First-principles data

According to HSE06, Cd3HgS3Se (Cm, No. 8) has an E_f of -0.65 eV/atom.